First-principles data

Within r2SCAN, Hf4Fe7Si6 (Im-3m, no. 229) is found to have a magnetic moment of 0.33 μB/atom. Ba4Ag3Zn (Pmm2, no. 25) was studied in r2SCAN, where its σ_abs/V for a small spherical nanoparticle in water at λ = 400–700 nm equals 41 μm²/μm³ and its σ_abs/V for a small spherical nanoparticle in water at λ = 700–1350 nm equals 6.9 μm²/μm³. AgSbSeS (P4/mmm, no. 123) was studied in r2SCAN, where its wavelength of the dip in reflectivity equals 620 nm and its reflectivity at the dip wavelength equals 59 %. TiMnPt6 (P4/mmm, no. 123) was studied in r2SCAN, where its calculated band gap in the presence of spin-orbit coupling equals 0.00 eV.